Simulation summary

Crystal & Space group & Case & Theory & Remark & Result \\
\hline
bare β-Ga2O3(010) & - & N atom (bonded to 2 C and Hf, and to Ga of the surface; N-C 1.47 to 1.48 Å, N-Hf 2.51 Å, N-surface Ga 1.94 Å; one of 2 alike) of intact adsorbed HfCp(NMe2)3, coverage 0.73 per nm² & HSE06 ΔSCF on r²SCAN+rVV10 geometries & not checked against measurements; the surface is metastable, as it has a lower form; partly dissociated, with a bond stretched by over 18%; a bond of the surface opens & N 1s core-level shift (CLS) vs. N bonded to 2 C and Hf in gas-phase CpHf(NMe2)3, averaged over 3 such atoms 1.60 eV \\
h-BN & P63/mmc & B on N's site next to Mg on B's site, at the measured lattice, charge +3, atom: N with 4 B at 1.55 to 1.57 Å, 1.6 Å from the defect & r²SCAN ΔSCF & such values missed their lab check & change in nitrogen 1s binding energy from its perfect-crystal value 4.27 eV; initial-state component of the nitrogen 1s XPS chemical shift, referenced to the defect-free host 4.43 eV; core-hole screening component of the nitrogen 1s XPS chemical shift vs. the defect-free crystal -0.16 eV \\
(101)-oriented α-cristobalite SiO2 with a single-silanol surface concentration of 4.9 × 10¹⁴ cm⁻² & - & N atom (in C8H24N4Ta; bonded to 2 C and Ta; accepting an H bond from O; one of 4 alike) of the adsorbed product of the step O-H* + Ta(NMe2)5 → O-Ta(NMe2)4* + HNMe2, coverage 0.61 per nm² & PBEsol ΔSCF on r²SCAN+rVV10 geometries & not checked against measurements; the product may have lower forms & core-level N 1s binding-energy shift relative to N bonded to 2 C and Ta in gaseous Ta(NMe2)5, a mean over 5 such atoms 0.64 eV \\
clean C54 TiSi2(001) surface & - & N atom (in C9H24N3Ti; bonded to 2 C and Ti, and to Ti of the surface) of reacted Ti(NEtMe)4 (split into C9H24N3Ti (on Si and Ti) and C3H8N (on Ti)), coverage 0.64 per nm² & r²SCAN ΔSCF on r²SCAN+rVV10 geometries & not checked against measurements; the thin slab distorts; the surface is metastable, as it has a lower form; other products may be lower & core-level N 1s binding-energy shift (relative to N bonded to 2 C and Ti in gaseous Ti(NEtMe)4, after adding the adsorbate-free surface's work function) -0.59 eV; initial-state part of the N 1s shift (relative to N bonded to 2 C and Ti in gaseous Ti(NEtMe)4, after adding the adsorbate-free surface's work function) 1.25 eV; final-state (screening) part of the N 1s shift (relative to N bonded to 2 C and Ti in gaseous Ti(NEtMe)4, after adding the adsorbate-free surface's work function) -1.84 eV \\
hydroxylated α-Al2O3 (0001) facet with bridge-bonded OH at a surface concentration of 15.3/nm² & - & N atom (in C9H24N3Zr; bonded to 2 C and Zr; accepting an H bond from O; one of 3 alike) of the adsorbed product of the step O-H* + Zr(NEtMe)4 → O-Zr(NEtMe)3* + HNEtMe, coverage 0.73 per nm² & HSE06 ΔSCF on r²SCAN+rVV10 geometries & not checked against measurements; the product may have lower forms & ΔEB(N 1s) relative to N bound to 2 C and Zr in TEMAZr vapor -1.39 eV \\
distorted form of the adsorbate-free c-TaN(100) surface & - & N atom (bonded to 2 C and Sn; N-C 1.43 to 1.44 Å, N-Sn 2.13 Å) of intact adsorbed Sn(NMe2)4, coverage 0.65 per nm² & PBEsol ΔSCF on r²SCAN+rVV10 geometries & not checked against measurements; the thin slab distorts; the surface is metastable, as it has a lower form; the slab is probably too thin, so it may be 0.4 eV off; at best metastable, as a reacted form is lower & N 1s BE shift vs. N bonded to 2 C and Sn in Sn(NMe2)4(g) (WF of adsorbate-free surface added) -1.27 eV \\
Ru(0001)-(2×2) with 0.25 ML of O in hcp sites & - & N atom (bonded to 2 C and Hf, and to Ru of the surface; one of 2 alike) of intact adsorbed Hf(NEtMe)4, coverage 0.57 per nm² & r²SCAN ΔSCF on r²SCAN+rVV10 geometries & not checked against measurements & core-level N 1s binding-energy shift (relative to N bonded to 2 C and Hf in gaseous Hf(NEtMe)4, after adding the adsorbate-free surface's work function) 0.38 eV; initial-state part of the N 1s shift (relative to N bonded to 2 C and Hf in gaseous Hf(NEtMe)4, after adding the adsorbate-free surface's work function) 2.67 eV; final-state (screening) part of the N 1s shift (relative to N bonded to 2 C and Hf in gaseous Hf(NEtMe)4, after adding the adsorbate-free surface's work function) -2.29 eV \\
fully strained Al0.25Ga0.75N epilayer on GaN(0001) & - & N atom (bonded to 4 Ga at 1.94 to 1.96 Å; 3.2 Å from the defect's centre; 4.2 Å into the GaN from the interface at the Ga face (0001) of GaN) at an N vacancy (charge 0; spin moment 1 μB; 4.2 Å into the GaN from the interface at the Ga face (0001) of GaN) in a stack & PBEsol ΔSCF on HSE06 geometries & atoms' shifts narrowly missed their lab check; one small model of the interface; the alloy is an ordered stand-in; the mean of any spin-split line & change in the same atom's N 1s binding energy on introducing the defect -0.13 eV \\
β-Si3N4 (0001) with surface densities of 6.0 nm⁻² for OH and 6.0 nm⁻² for NH & - & N atom (in C10H31N5Ta, which has no bond to the surface; bonded to H, 2 C and Ta; donating an H bond to O) of reacted Ta(NMe2)5 (turned into C10H31N5Ta (with H from the slab, with no bond to the surface)), coverage 0.67 per nm² & PBEsol ΔSCF on r²SCAN+rVV10 geometries & not checked against measurements; the surface is metastable, as it has a lower form; other products may be lower & core-level N 1s binding-energy shift relative to N bonded to 2 C and Ta in gaseous Ta(NMe2)5, a mean over 5 such atoms 2.13 eV \\
wurtzite GaN & P63mc & B on Ga's site next to S on N's site, charge +1, atom: N with 1 B at 1.59 Å and 3 Ga at 1.99 to 2.03 Å, 1.6 Å from the defect & r²SCAN ΔSCF & such values missed their lab check & change in nitrogen 1s binding energy from its perfect-crystal value 0.72 eV; initial-state component of the nitrogen 1s XPS chemical shift, referenced to the defect-free host 0.71 eV; core-hole screening component of the nitrogen 1s XPS chemical shift vs. the defect-free crystal 0.01 eV \\
sinoite (N2OSi2) & - & vacancy–C defect pair (V(N)–C(N)), charge +2, atom: N with 4 Si at 1.79 to 2.04 Å, 4.5 Å from the defect & r²SCAN ΔSCF & such values missed their lab check & change in nitrogen 1s binding energy from its perfect-crystal value 2.21 eV; initial-state component of the nitrogen 1s XPS chemical shift, referenced to the defect-free host 2.54 eV; core-hole screening component of the nitrogen 1s XPS chemical shift vs. the defect-free crystal -0.33 eV \\
Si3N4 on the polar faces of GaN & - & N atom (bonded to 3 Si at 1.71 to 1.78 Å; 4.8 Å from the defect's centre; 5.3 Å into the amorphous Si3N4 from the interface at the N face (000-1) of GaN) at an N vacancy (charge 0; spin moment 1 μB; 5.1 Å into the amorphous Si3N4 from the interface at the Ga face (0001) of GaN) in a stack & r²SCAN ΔSCF on HSE06 geometries & atoms' shifts narrowly missed their lab check; one small model of the interface; the mean of any spin-split line; includes a wider rearrangement of the stack; atoms move off their sites; a lower structure may be missing & change in the same atom's N 1s binding energy on introducing the defect -0.26 eV \\